[r2SCAN+rVV10] Si₀.₅Ge₀.₅(100)-2×1 with one Cl saturating the dangling bond of each dimer atom, etch step (*Ge)GeCl3 + HCl(g) → *GeH + GeCl4(g) (HCl breaking the last Ge-Ge back bond; once the site has reacted with 2 Cl2), on the Ge atom starting with three Ge–Cl bonds (2.17, 2.17, 2.18 Å) and one Ge–Ge bond (2.57 Å), rupture of the 2.57 Å bond, 1.22 nm² per cell (remark: includes the strain of a crowded layer; may include the relief of strain in an etched pit; one random arrangement of the alloy): final-state length of the newly formed Ge–H bond = 1.52 Å
[r2SCAN+rVV10] Br/Ge(100)-(2×1) with Br-Ge-Ge-Br dimers, etch step H(g) → H (on the site's neighbour Ge), with the surface's Ge-Ge parted (the first reaction of H• near the Ge-Ge back bond of (*Ge)2(*GeBr)GeBr), A_cell = 1.28 nm²: final-state length of the newly formed Ge–H bond = 1.55 Å